DFT results

Calculations on CsSbF6 (R-3) with r²SCAN+rVV10 yield a magnetic moment per atom of 0.00 μB/atom.